Computed values

* Cr3 Sn2 V3 (R32): DFT-r2SCAN average vanadium spin moment with its induced spin polarisation included 2.44 μ_B, average chromium spin moment with its induced spin polarisation included 3.2 μ_B
* pyrochlore Gd2Zr2O7: DFT-r2SCAN average gadolinium spin moment with its induced spin polarisation included 7 μ_B
* F6 Fe1 Rb1 Sc1 (C2): r²SCAN+U average iron spin moment with its induced spin polarisation included 4 μ_B
* LaNi4Ag (F-43m): DFT-r2SCAN average nickel spin moment with its induced spin polarisation included 0.37 μ_B
* Cl8 Eu1 Pb3 (R-3m): r²SCAN+U average europium spin moment with its induced spin polarisation included 6.97 μ_B
* EuCO3 (Pnma): r²SCAN+U average europium spin moment with its induced spin polarisation included 6.99 μ_B
* Ag1 Mo1 O6 Sr2 (P2_1/c): DFT-r2SCAN average silver spin moment with its induced spin polarisation included 1 μ_B
* As1 Co2 Ni1 O6 (R3): r²SCAN+U average nickel spin moment with its induced spin polarisation included 2 μ_B
* Sr4CoSbO8 (Cmmm): r²SCAN+U average cobalt spin moment with its induced spin polarisation included 4 μ_B
* C1 Cu1 Fe1 La1 (P4/nmm): DFT-r2SCAN (remark: With all its spins parallel, the crystal lies 36 meV per spin above this order in r2SCAN, which is far less than in the model. So its spins don't follow the model, and none of these values can be relied on) average iron spin moment with its induced spin polarisation included 1.06 μ_B
* O12 Rh1 Sc6 (R-3): DFT-r2SCAN average rhodium spin moment with its induced spin polarisation included 3 μ_B
* Cs1 F11 Tc2 (Ibam): DFT-r2SCAN average technetium spin moment with its induced spin polarisation included 2 μ_B
* RbCuFe(PO4)2 (P21/c): r²SCAN+U average copper spin moment with its induced spin polarisation included 1 μ_B, average iron spin moment with its induced spin polarisation included 5 μ_B
* C1 Mg1 Mn1 Sc2 (P4/mmm): DFT-r2SCAN (remark: With all its spins parallel, the crystal lies 261 meV per spin above this order in r2SCAN, which is far more than in the model. So its spins don't follow the model, and none of these values can be relied on) average manganese spin moment with its induced spin polarisation included 2.24 μ_B
* mitscherlichite (K2CuCl4·2H2O): r²SCAN+U average copper spin moment with its induced spin polarisation included 1 μ_B
* Mg3MnS4 (P2/c): DFT-r2SCAN average manganese spin moment with its induced spin polarisation included 5 μ_B
* BiVO(PO4) (P-1): r²SCAN+U average vanadium spin moment with its induced spin polarisation included 3 μ_B
* Co5CrO12 (P-1): r²SCAN+U+rVV10 average chromium spin moment with its induced spin polarisation included 2 μ_B
* Ga1 Hf1 Mn4 (F-43m): DFT-r2SCAN average manganese spin moment with its induced spin polarisation included 2.53 μ_B
* Fe1 O6 Re1 Sr2 (C2/m): DFT-r2SCAN average iron spin moment with its induced spin polarisation included 3 μ_B
* Ac3 Li2 O9 Os1 (P-3m1): DFT-r2SCAN average osmium spin moment with its induced spin polarisation included 0.99 μ_B
* O3 Rh1 Sr1 (Cmcm): DFT-r2SCAN average rhodium spin moment with its induced spin polarisation included 1 μ_B
* Ca1 F4 Ni1 (C2/c): r²SCAN+U average nickel spin moment with its induced spin polarisation included 2 μ_B
* H1 Mo1 O2 (P2_1/m): r²SCAN+U+rVV10 average molybdenum spin moment with its induced spin polarisation included 3 μ_B